Calculated properties

Q: What does rev-vdW-DF2 give for an ordered monolayer of the carboxylic acid C11H5F17O2 (R-COOH → RCOO* + ½ H2, R = 1H,1H,2H,2H-perfluorodecyl) on bare Co(0001) (2.72 molecules per nm², 1 per cell) (remark: not checked against measurements)?
A: The monolayer formation energy per molecule from the uncoated substrate and the vapor (negative values favorable) is -1.56 eV, the area-normalised energy of reaction between the uncoated substrate and the vapour (negative when exothermic) is -4.2 eV/nm² and the bare-surface work function Φ0 is 5.23 eV.